Calculated properties

monoclinic Ge4S2SeTe in Cm, No. 8 / r2SCAN meta-GGA (remark: doubtful: it relaxed to a cell whose proportions differ from the given one's by over 8%) / lowest zone-center optical phonon frequency (negative if imaginary) 54.55 cm⁻¹ / mean electronic dielectric constant ε∞ 17.76 / orientationally averaged refractive index in the long-wavelength limit 4.215